Calculated properties

Q: What does r²SCAN give for tetragonal IrSrGeSb2 [I4mm]?
A: The formation energy per atom is -0.55 eV atom⁻¹.

Q: What does r²SCAN give for rhombohedral SnBe5Ta3 [R3m]?
A: The formation energy per atom is -0.16 eV atom⁻¹.

Task: estimate the HSE result for tetragonal GaCd2AgTe4 [I-4].
Answer: formation energy per atom -0.49 eV atom⁻¹

When SiS2 (Ibam) is measured, the formation enthalpy is -250.6 kJ/mol (298 K).
Task: estimate the rev-vdW-DF2 result for CdI2-type silicon disulfide [P-3m1].
Answer: formation energy per atom -0.61 eV atom⁻¹